BeCd6SeTe6 (#160) by PET-OMat-S+D3(BJ) (machine-learned potential) (remark: without LO-TO splitting) => highest-frequency Γ mode without LO–TO splitting 486 cm⁻¹
In3GaP2As2 (Amm2), +1.12% shear strain between [100] and [010] by PET-MAD-S 1.6 (machine-learned potential) => lowest optical phonon frequency at Γ (imaginary shown as negative) 47.28 cm⁻¹
BeZn3Te4 (beryllium zinc telluride) (#121), (001) in-plane biaxial strain of -1% by r²SCAN => V/N 26.7 Å3/atom
intermetallic VWAgPt (#47) by r²SCAN (remark: without LO-TO splitting) => highest-frequency Γ mode without LO–TO splitting 228 cm⁻¹